[r2SCAN meta-GGA] Nb13In3(312) in Fm-3: surface energy = 2.2 J/m2